Computed values

Compound	Symmetry	Theory	Result
potassium sodium chromium oxide KNa₂CrO₄	I222	HSE06	magnitude of the largest Cr magnetic moment within atomic spheres 0.79 Bohr magnetons
lithium iron oxide Li₃FeO₄	P2/c	HSE06	magnitude of the largest Fe magnetic moment within atomic spheres 2.57 Bohr magnetons
quadruple perovskite SrCu3Fe4O12	Im-3	HSE06	magnitude of the largest Fe magnetic moment within atomic spheres 3.91 Bohr magnetons; magnitude of the largest O magnetic moment within atomic spheres 0.10 Bohr magnetons
NiLi₄Si₂O₇	P1	HSE06	magnitude of the largest Ni magnetic moment within atomic spheres 1.67 Bohr magnetons
cesium nickel molybdenum oxide Cs₂Ni₂Mo₃O₁₂	P2₁3	HSE06	magnitude of the largest Ni magnetic moment within atomic spheres 1.74 Bohr magnetons
lanthanum manganese americium oxide La₃Mn₄AmO₁₂	Pm	HSE06	magnitude of the largest Am magnetic moment within atomic spheres 5.44 Bohr magnetons; magnitude of the largest Mn magnetic moment within atomic spheres 3.41 Bohr magnetons
potassium iron fluoride K₃Fe₅F₁₅	Pbam	HSE06	magnitude of the largest Fe magnetic moment within atomic spheres 4.10 Bohr magnetons; magnitude of the largest F magnetic moment within atomic spheres 0.12 Bohr magnetons
Rb3SrMn2F9	P-3m1	HSE06	magnitude of the largest Mn magnetic moment within atomic spheres 4.25 Bohr magnetons